First-principles data

crystal; system; functional; remark; result
elementary step SiCH₃(ads) + H(ads) → CH₄(ads) + Si(ads) on Mo(110); -; harmonic transition-state theory on optB88-vdW//rev-vdW-DF2; "the same calculation in rev-vdW-DF2 missed its lab check on barriers; only an estimate, as no saddle converged"; "log10 of the forward rate constant in s⁻¹ (200 °C, per site at unit coverages) -4.6; log10 of the forward rate constant in s⁻¹ (300 °C, per site at unit coverages) -1.7; log10 of the forward rate constant in s⁻¹ (400 °C, per site at unit coverages) 0.3; log10 of the backward rate constant in s⁻¹ (300 °C, per site at unit coverages) 2.8"
reaction Ru(acac)3* → Ru(acac)2* + acac* on Ru(0001) precovered with 3.8 NH per nm²; 1.59 nm² cell, acac: acetylacetonate; harmonic transition-state theory on rev-vdW-DF2; "this method missed its lab check on clean surfaces' barriers; the barrier may be too high, as the path starts above the reactants' lowest state; DFT didn't follow the whole path; may be too fast, as any rise to the separated fragments isn't counted"; "log10 of the forward rate constant in s⁻¹ (200 °C) 6.7; log10 of the forward rate constant in s⁻¹ (300 °C) 7.7; log10 of the forward rate constant in s⁻¹ (400 °C) 8.4"